RPBE//rev-vdW-DF2 gives the dissociation of adsorbed Al(CH3)2Cl2 into adsorbed Al(CH3)Cl2 and CH3 on the Al-terminated Ni2Al3(10-11) surface a reaction barrier measured from the adsorbed reactant of 0.63 eV. hybrid DFT (HSE06) predicts that a complex of substitutional lithium on the gallium site and substitutional arsenic on the nitrogen site in GaN (charge -1, spin 1/2, about C3v symmetry, nucleus: Ga with 4 N at 1.89 to 1.97 Å, 3.57 Å from the atom with the most spin, mean of 6 alike) (remark: the isotropic part lacks core polarization) has a principal value of A(⁶⁹Ga) closest to zero of -13.0 MHz, an intermediate-magnitude principal value of the ⁶⁹Ga hyperfine tensor of -13.5 MHz and a gallium-69 hyperfine parameter along the principal axis of strongest coupling of -14.0 MHz. hybrid DFT (HSE06) predicts that polar orthorhombic (Pca21) HfO2 with Sr on 6.25% of the cation sites and Nb on 12.5% of the cation sites (stress-free, one quasi-random Hf26Nb4Sr2O64 cell, single domain, axis 1 the long one and 3 along the polarization as counted from fluorite) (remark: not checked against measurements) has an e33 of -1.38 C/m2, an e31 of -3.05 C/m2, an e32 of -1.99 C/m2, an e15 of -0.35 C/m2 and an e24 of 0.67 C/m2. harmonic transition-state theory on RPBE//rev-vdW-DF2 gives the reaction RhCl3* + H* → RhCl2* + HCl* on Al/Rh-terminated RhAl(110) precovered with 11.9 H per nm² (1.01 nm² cell) (remark: it may split as it lands; the layer rearranges into a higher form than its reference, and a lower one may exist; may be too fast, as any rise to the separated fragments isn't counted) a common logarithm of the rate constant of the forward reaction in s⁻¹ per site, at 200 °C and unit coverages of -2.5, a common logarithm of the rate constant of the forward reaction in s⁻¹ per site, at 300 °C and unit coverages of 0.3 and a common logarithm of the rate constant of the forward reaction in s⁻¹ per site, at 400 °C and unit coverages of 2.3. DD-PBE0 on HSE06 geometries predicts that Co on Si's site in zinc-blende SiGe (space group F-43m) (an ordered alloy, charge -2, spin 3/2, about Td symmetry, nucleus: Si with 4 Ge at 2.39 to 2.41 Å, 3.92 Å from the atom with the most spin, mean of 12 alike) has a net unpaired spin inside the atomic Voronoi polyhedron of 0.023 electrons. DD-PBE0 on HSE06 geometries gives a complex of substitutional sulfur on the nitrogen site and substitutional oxygen on the nitrogen site in cubic BN (charge +1, spin 1/2, about Cs symmetry, nucleus: N with 4 B at 1.55 to 1.57 Å, 3.68 Å from the atom with the most spin, mean of 2 alike) (remark: this charge is never the stable one) an a_iso(¹⁴N) of 9.42 MHz, a ¹⁴N dipolar HFCC A_dip (A∥ = A_iso + 2A_dip) of 0.39 MHz, a ¹⁴N nuclear quadrupole coupling constant of -0.18 MHz and a net unpaired spin inside the atomic Voronoi polyhedron of 0.009 electrons. DFT (r2SCAN) gives oxygen interstitial at a perfect basal screw dislocation with b = 1/3⟨11-20⟩ in hexagonal AlN (space group No. 186) (Burgers vector 1/3⟨11-20⟩, line along ⟨11-20⟩, core structure: shuffle set, in the middle of a six-membered ring, one defect per 12.4 Å of line) (remark: this method missed its lab check in Si; the core shifts or is rebuilt, so it depends on the defects' spacing) a defect–dislocation binding energy for q = 0, positive for attraction of 4.03 eV, a defect–dislocation binding energy for q = +1, positive for attraction of 3.98 eV and a defect–dislocation binding energy for q = -2, positive for attraction of 1.50 eV. TASK on r2SCAN geometries gives InAlP2:Sn (P-4m2, [Sn] = 6.8×10²⁰ cm⁻³, 6.25% of In sites) (long-range-ordered alloy, regularly spaced neutral dopants, constrained to the pristine r2SCAN cell, no SO coupling) (remark: not checked against measurements; the band edge that is followed isn't the host's outermost in this method) a calculated energy gap of the pure host crystal of 2.574 eV. hybrid DFT (HSE06) predicts that Hg on Ge's site in diamond-cubic Ge (space group Fd-3m) (in its lowest form at each charge) has a charge-state -2 relaxation volume, Fermi level pinned to the valence band edge of 12.6 Å^3, a relaxation volume ΔV_rel of the -2 charge state, Fermi energy at the conduction band edge of -3.6 Å^3, a rate of change of the formation energy with equibiaxial tensile strain in (001), charge -2, Fermi level at the top of the valence band of -74 meV/% and a formation energy change per unit tensile strain under [110] uniaxial stress, q = -2, EF at the valence band maximum of -36 meV/%. HSE06 ΔSCF on r2SCAN+rVV10 geometries predicts that a C atom (bonded to 3 H and O; one of 3 alike) of intact adsorbed Si(nPr)(OMe)3 on hydroxylated monoclinic ZrO2(-111) surface (4.5 bridging OH/nm²) (at a coverage of 0.75/nm²) (remark: its lab check passed, but had no case like this; a bond of the surface opens) has a C 1s core-level binding energy (CLBE, from the surface's pre-adsorption vacuum level, aligned to one measured peak) of 291.75 eV. RPBE//r2SCAN+rVV10 gives the ligand transfer F* + GaCl3 → Cl* + GaFCl2, which hands Cl to a top Si atom (originally bonded to 3 O and 1 F) on amorphous SiO2 with 4.1 F per nm² (1.45 nm² cell) (remark: not checked against measurements; one patch of a glass that a learned potential made; the surface is metastable, as it has a lower form) an adsorption energy of the unreacted molecule (negative = exothermic) of 0.22 eV, an overall reaction energy, separated reactants to separated products of 0.85 eV, an energy change from the separated reactants to the products as adsorbed, desorption not included of 1.53 eV and a desorption energy of the gaseous reaction product of -0.68 eV. r2SCAN+rVV10//rev-vdW-DF2 gives NH2NH adsorbed on Mo(321) precovered with 2.7 CH2CHCH2 per nm² (1.11 nm² cell) (remark: the same calculation in rev-vdW-DF2 missed its lab check on clean surfaces) an energy of formation from NH3(g) and H2(g) of 0.36 eV and a ΔE_ads relative to the clean surface (positive = weaker adsorption) of 0.71 eV.